{"compound": "reaction Ti(NH2)CpCl3* → TiCp(NH)Cl3* + H* on N/Ti-terminated TiN(100)", "method": "rev-vdW-DF2", "remark": "this method missed its lab check", "forward activation barrier from the adsorbed reactant [eV]": 1.28}
{"compound": "MoO2(NH3)Br2(ad) → MoO2(NH3)Br(ad) + Br(ad) on β-Mo2N(001) (Mo/N-terminated)", "method": "RPBE//rev-vdW-DF2", "remark": "further bonds break past the saddle", "forward activation barrier from the adsorbed reactant [eV]": 0.56}
{"compound": "reaction Al(acac)(CH3)2* → Al(acac)(CH3)* + CH3* on Rh(211)", "system": "acac: acetylacetonate", "method": "rev-vdW-DF2", "remark": "this method missed its lab check; an earlier saddle may be higher; the top lies below the separated reactants or products", "forward activation barrier from the adsorbed reactant [eV]": -0.04, "E_a,app (from the gas-phase reactant) [eV]": -2.28}
{"compound": "CH3CH2OH* dissociation to CH3CHOH* + H* on CH2CHCHCH2/Mo(110) with 1.8 CH2CHCHCH2 species/nm²", "system": "lateral cell area: 1.12 nm²", "method": "r²SCAN+rVV10//rev-vdW-DF2", "remark": "the same calculation in rev-vdW-DF2 missed its lab check on clean surfaces' barriers", "forward activation barrier from the adsorbed reactant [eV]": 0.68, "reverse activation barrier from the separately adsorbed products [eV]": 1.25, "TS energy shift, covered minus clean surface, gas-referenced [eV]": 0.12}
{"compound": "dissociation of adsorbed CH4 into adsorbed CH3 and H on Ru(10-11)", "method": "optB88-vdW//rev-vdW-DF2", "remark": "the same calculation in rev-vdW-DF2 missed its lab check", "forward activation barrier from the adsorbed reactant [eV]": 0.63, "E_a,app (from the gas-phase reactant) [eV]": 0.42}
{"compound": "decomposition of chemisorbed or physisorbed SiHCl to surface-bound SiCl and H on Si/Ti-terminated Ti5Si3(0001)", "method": "r²SCAN+rVV10//rev-vdW-DF2", "remark": "the same calculation in rev-vdW-DF2 missed its lab check; run without spin, with rev-vdW-DF2's change with spin added; the program warned about an electronic state; the barrier may be too low, as DFT didn't follow the whole path", "forward activation barrier from the adsorbed reactant [eV]": 0.81}
{"compound": "reaction Al(hfac)(CH3)* → Al(hfac)* + CH3* on Al-terminated θ-CuAl2(001)", "system": "hfac: hexafluoroacetylacetonate", "method": "rev-vdW-DF2", "remark": "this method missed its lab check", "forward activation barrier from the adsorbed reactant [eV]": 1.52}
{"compound": "SiBrCl3(a) → SiBrCl2(a) + Cl(a) step on the C49-TiSi2(021) slab terminated by Si (bulk cell with a < c < b)", "method": "rev-vdW-DF2", "remark": "this method missed its lab check", "forward activation barrier from the adsorbed reactant [eV]": 0.56, "E_a,app (from the gas-phase reactant) [eV]": 0.18}
{"compound": "the reaction HCl* → Cl* + H* on Al/Ni-terminated NiAl(110) precovered with 8.5 O per nm²", "system": "0.94 nm² cell", "method": "r²SCAN+rVV10//rev-vdW-DF2", "remark": "the same calculation in rev-vdW-DF2 missed its lab check on clean surfaces' barriers; the barrier may be too high, as the path starts above the reactants' lowest state; the surface itself rearranges; the layer rearranges into a higher form than its reference, and a lower one may exist", "forward activation barrier from the adsorbed reactant [eV]": 0.81, "E_a,app (from the gas-phase reactant) [eV]": 0.51, "TS energy shift, covered minus clean surface, gas-referenced [eV]": 0.61}
{"compound": "decomposition SiClCH2CHCH2* → SiCH2CHCH2* + Cl* over Si-terminated PtSi(011), indexed with b < a < c", "method": "r²SCAN+rVV10//rev-vdW-DF2", "remark": "the same calculation in rev-vdW-DF2 missed its lab check; the barrier may be far too high, as the path may not begin at the reactant's lowest pose", "forward activation barrier from the adsorbed reactant [eV]": 0.60}
{"compound": "reaction Co(iPr-amd)* → Co(CH3CH(CH2)NC(CH3)NCH(CH3)CH3)* + H* on Co(0001)", "system": "iPr-amd: N,N'-diisopropylacetamidinate", "method": "optB88-vdW//rev-vdW-DF2", "remark": "the same calculation in rev-vdW-DF2 missed its lab check", "forward activation barrier from the adsorbed reactant [eV]": 0.99}
{"compound": "CH4* → CH3* + H* on the Si-terminated tetragonal WSi2(112) surface", "method": "optB88-vdW//rev-vdW-DF2", "remark": "the same calculation in rev-vdW-DF2 missed its lab check", "forward activation barrier from the adsorbed reactant [eV]": 1.53, "E_a,app (from the gas-phase reactant) [eV]": 1.35}
{"compound": "the reaction CH2CH* → CH2* + CH* on Al-terminated Al3Ti(110)", "method": "RPBE//rev-vdW-DF2", "forward activation barrier from the adsorbed reactant [eV]": 0.97}
{"compound": "reaction Mo((CH3)3CN)(N(CH3)2)* → Mo((CH3)3CN)* + N(CH3)2* on Si-terminated Mo3Si(110)", "method": "optB88-vdW//rev-vdW-DF2", "remark": "the same calculation in rev-vdW-DF2 missed its lab check", "forward activation barrier from the adsorbed reactant [eV]": 1.03}
{"compound": "*SiF2I → *SiF2 + *I on CoSi2(111) (Si-terminated)", "method": "r²SCAN+rVV10//rev-vdW-DF2", "remark": "the same calculation in rev-vdW-DF2 missed its lab check; the top lies below the separated reactants or products", "forward activation barrier from the adsorbed reactant [eV]": -0.07}
{"compound": "the reaction CH2NCH2* → CH2N* + CH2* on Hf/N-terminated HfN(100)", "method": "RPBE//rev-vdW-DF2", "remark": "the program warned about an electronic state", "forward activation barrier from the adsorbed reactant [eV]": 1.12}